Computed values

r²SCAN (Freysoldt) run on monovacancy in HfO2 (polar phase, CN = 4 site, Δμ(O) = −4.13 eV) (remark: Fermi level 2 eV below the conduction edge) finished: defect formation energy = 2.29 eV